Compound  Space group  System  Method  Remark  Result
MgPb2S2Se  P3m1  chlorine incorporated on the selenium sublattice (Cl_Se), 1/4 substitution  DFT-r2SCAN  doubtful  cell spin magnetic moment 0.220 μB; maximum atom-resolved spin moment 0.011 μB
Ga2AlN2As  Imm2  -  DFT-PBEsol  -  speed of sound (shear waves, polycrystal) 3.279 km/s; Debye temperature ΘD from the average sound velocity 449.5 K
Ta2W3MoN6  Cm  neutral tungsten-on-tantalum antisite (W_Ta) (site 2 of 2), 36-atom cell, μi = μi(pure element)  r²SCAN+SOC  doubtful: it includes the strain energy of another functional's geometry  E_form 2.2 eV
Cs2TlMnCl6  -  (110) film, about 8 Å thick (on the ordered crystal's own axes)  PBEsol+U  -  net magnetic moment μ 0.4 μB per atom
CoSnO3  R-3  -  DFT-PBEsol  -  net magnetic moment μ 0.6 μB per atom
BaIrP  Cmce  -  OFR2  -  density of states within about 0.4 eV of the Fermi energy 0.471 states/eV per atom
ZnCd4Se4S  I-4  -  DFT-PBEsol  -  ΔEf -0.6 eV/atom
Ti7Cr6  R-3m  -  DFT-PBEsol  -  softest optical mode frequency at q = 0 (negative if unstable) 72.59 cm⁻¹
ZrTe2  P6_3mc  atomically thin sheet, 2 monolayers  HSE12s  -  density of states within about 0.2 eV of the Fermi energy 0.168 states/eV per atom
W5Ag3  Immm  -  PET-OMat-S (machine-learned potential)  -  ΔEf 0.6 eV/atom
HfTiIr2Co2Zn2  P-4m2  -  DFT-r2SCAN  -  unit cell dimension a 4.264 Å; c-axis lattice parameter 6.065 Å
Cu4Cd3SnBi4  P-43m  -  DFT-HSE06  -  theoretical bandgap 0.0 eV
Pd3Ag2Sn  P2/m  platinum incorporated on the palladium sublattice (Pt_Pd) (next to 6 Ag, 4 Pd and 2 Sn), 1/12 substitution  DFT-HSE06  -  density of states within about 0.4 eV of the Fermi energy 0.257 states/eV per atom
CoPd3  P4/mmm  (110) surface, 5.7 Å film  EAM (force field)  -  γ_surf 1.7 J/m²
RhPdAs  P-62m  (10-10) surface, 11.1 Å film  MACE-MPA-0 (machine-learned potential)  -  γ_surf 1.2 J/m²
Ni6Au2Sn7Pb5  Pm  -  vdW-DF2  -  density of states within about 0.4 eV of the Fermi energy 0.443 states/eV per atom
SnGe4SiN8  F-43m  neutral Si-on-Ge antisite, 28-atom cell, from the pure elements  r²SCAN+D3(BJ)  -  E_form -2.3 eV
BeZnHg3Te5  P1  -  DFT-PBEsol  -  atomic volume 30 Å3/atom
ScTiAg4  P4/mmm  -  DFT (LDA)  -  density of states within about 0.4 eV of the Fermi energy 0.580 states/eV per atom; degree of spin polarisation around EF 7.88 %; maximum atom-resolved spin moment 0.337 μB
CaPtGe(10-10) slab  P-62m  12.1-Å-thick slab  DFT-r2SCAN  -  γ_surf 1.0 J/m²
double half-Heusler Ti2Ni2InSb  -  -  DFT-PBEsol  -  ΔEf -0.5 eV/atom
CrAs2(010) slab  Cmc2_1  5.7-Å-thick slab  DFT-r2SCAN  -  net magnetic moment μ 1.0 μB per atom
MoSi2  Pnma  rhenium incorporated on the molybdenum sublattice (Re_Mo), 12.5% Re substitution  MS-B86bl  -  density of states within about 0.4 eV of the Fermi energy 0.120 states/eV per atom
SrCu3Ge2(110) slab  C2/m  11.6-Å-thick slab  r²SCAN+D3(BJ)-ATM  -  density of states within about 0.2 eV of the Fermi energy 0.442 states/eV per atom
WCr2PtN  P4/mmm  neutral C interstitial, 40-atom cell, from the pure elements  DFT-PBEsol  doubtful: the cells may be in different spin or electronic states, so their differences needn't come from the stated change  E_form 0.4 eV
Mn2Co  I4_1/amd  -  DFT-PBEsol  not the ground state; doubtful; without LO-TO splitting  highest-frequency Γ mode without LO–TO splitting 287 cm⁻¹
RbH4VO2F4  C2/c  neutral hydrogen vacancy defect (Va_H) (site 2 of 2), calculated in a cell of 24 atoms  r²SCAN+D3(BJ)  -  theoretical max. energy gap near EF 2.739 eV; theoretical E_LUMO − E_HOMO 0.225 eV
ScRu2CoGa4  R-3m  (11-20) surface, 6.4 Å film  r²SCAN+rVV10  -  density of states within about 0.2 eV of the Fermi energy 0.688 states/eV per atom
Hf4Nb2TiC7  Imm2  neutral hafnium vacancy defect (v_Hf) (site 1 of 4), 28-atom cell, μi = μi(pure element)  DFT-HSE06  doubtful: it includes the strain energy of another functional's geometry  E_form 8.6 eV
RuNiAl2  P4/mmm  -  DFT-r2SCAN  -  atomic volume 12 Å3/atom
NaSr3RuO6  R-3c  -  DFT-PBEsol  not the ground state  theoretical max. energy gap near EF 0.397 eV; theoretical E_LUMO − E_HOMO 0.397 eV
Mg2AgGaS4(100) slab  I-42m  5.7-Å-thick slab  DFT-HSE06  -  theoretical bandgap 2.7 eV